Computed values

r2SCAN run on RbHf₅N₆ (space group P3̄m1) finished: mass density = 11.33 g/cm3, crystal binding energy relative to isolated atoms = 6.81 eV atom⁻¹, density of states at the Fermi energy = 0.216 per eV per atom